the bond scission of adsorbed CCHCH(O)CHCC that gives CCHCH(O)CCC* and H* on ruthenium (10-11) was studied in RPBE//rev-vdW-DF2 (remark: not checked against measurements), where its reaction energy at infinite separation of the adsorbed species equals 0.30 eV.